Computed values

When ordered PdSe0.5S0.5 (P42, tetragonal) is calculated with r2SCAN, the formation energy is -0.42 eV/atom.
We ran LDA on HfSnPt2S8 (Cm) and found that its theoretical widest gap near the Fermi level is 0.791 eV and its theoretical gap between filled and empty levels is 0.791 eV.
When SrZn3 (Pmmn, orthorhombic) is calculated with PBEsol, the volume is 21.4 Å³/atom.
We ran PBEsol on WMoIr3Co3 (P-6m2) and found that its lattice constant a is 5.345 Å and its lattice constant c is 4.176 Å.
When Te substituting for P (9-fold site) in MgCo6P4 (P-6m2) (1 in 12) is calculated with HSE06, the density of states within about 0.4 eV of the Fermi level is 0.404 states/eV per atom.
When Ge4La4N4PdPt3 (I-42m, tetragonal) is calculated with PBEsol+DMFT, the largest lasting moment of a d shell in the paramagnet is 0.023 μB, the largest instantaneous moment of a d shell is 0.752 μB and the mass enhancement of the quasiparticles is 1.004.
When a Mn substitutional on Cr (Mn(Cr)) in AlCr4W (F-43m, cubic) (1 in 16) is calculated with LDA (remark: doubtful: it includes the strain energy of another functional's geometry), the substitution energy is -0.16 eV.
When a Ga substitutional on Cd (Ga(Cd)) in Bi2Cd (I4122, tetragonal) (1 in 8) is calculated with r2SCAN, the density of states within about 0.4 eV of the Fermi level is 0.154 states/eV per atom.
When a Cr substitutional on Mg (Cr(Mg)) in layered hexagonal MgMoN2 (1 in 8) is calculated with HSE06 (remark: doubtful: the run may have ended in a false, metastable or unconverged electronic or spin state), the theoretical widest gap near the Fermi level is 0.617 eV and the theoretical gap between filled and empty levels is 0.617 eV.
When the (100) surface of La6AgGa (I4/mmm) (13.3 Å film) is calculated with HSEsol, the density of states within about 0.2 eV of the Fermi level is 0.823 states/eV per atom.
We ran r2SCAN on Pb4At7I (Cm) and found that its theoretical band gap is 1.98 eV.
We ran HSE06 on Be3HgS3Te (R3m, rhombohedral) and found that its transverse speed of sound in a polycrystal is 2.750 km/s and its elastic Debye temperature is 342.7 K.
When a (11-20)-oriented slab of Ga2Ir2MgSc (about 9 Å thick) is calculated with PBEsol, the lattice constant a is 5.655 Å, the lattice constant b is 7.527 Å, the mean distance to the nearest neighbour is 2.572 Å and the height between the outermost atoms is 7.125 Å.
We ran LDA on a freestanding sheet of At2Cd (P-3m1, trigonal) (3 layers) and found that its ionization energy is 6.06 eV.
We ran PET-MAD-S 1.6 (machine-learned potential) on As2Ga4NSb (Fmm2, orthorhombic) and found that its volume is 20.5 Å³/atom.
We ran r2SCAN on a neutral H interstitial in TiTa2VSi8 (C2) (36-atom cell) and found that its largest shift of a host atom is 0.259 Å.
When a neutral Ge vacancy (3-fold site) in Sr2PdGe2 (C2/m) (30-atom cell) is calculated with r2SCAN+D3(BJ)-ATM, the density of states within about 0.4 eV of the Fermi level is 0.514 states/eV per atom.
When an In substitutional on Cd (In(Cd)) in ordered Cd0.5Zn0.5O (Cmmm, orthorhombic) (1 in 8) is calculated with vdW-DF-C09 (remark: doubtful: it includes the strain energy of another functional's geometry), the substitution energy is -0.76 eV.
When ScNiCu (I4mm) is calculated with r2SCAN+rVV10, the density of states within about 0.4 eV of the Fermi level is 0.681 states/eV per atom.
We ran MACE-MPA-0 (machine-learned potential) on CoLaSb2 (P4/nmm, tetragonal) and found that its volume is 24.7 Å³/atom.
We ran WC on C3Ge2S3SiZn3 (P31m, trigonal) and found that its mean electron effective mass is 0.34 m_e.
We ran r2SCAN+D3(BJ)+SOC on GeHf (Cmcm, orthorhombic) and found that its density of states within about 0.2 eV of the Fermi level is 0.290 states/eV per atom and its mean Fermi velocity is 4.100 10⁵ m/s.
When a neutral Zn self-interstitial (Zn(i)) in Pt2Sn2Zn3 (P63/mmc, hexagonal) (42-atom cell) is calculated with r2SCAN, the density of states within about 0.4 eV of the Fermi level is 0.238 states/eV per atom.
When the Au3Sn2 (1 0 0) surface (Fdd2, orthorhombic) (8.6 Å film) is calculated with PBEsol, the density of states within about 0.2 eV of the Fermi level is 0.350 states/eV per atom.